Calculated properties

[r2SCAN on HSE06 geometries] beta-Si₃N₄, (Hᵢ + Mg_Si) complex, charge 0, spin 1/2, about Cs symmetry, nucleus: Si with 4 N at 1.72 to 1.74 Å, 1.74 Å from the atom with the most spin (remark: the isotropic part lacks core polarization): ²⁹Si isotropic hyperfine coupling constant = 26.3 MHz, A_dip(²⁹Si) (A∥ = A_iso + 2A_dip) = -0.15 MHz